Computed values

compound, space group, case, theory, electron affinity [eV]
ZnMgO2, #123, "(110) surface plane, 8.5 Å thin film", PBEsol, 3.32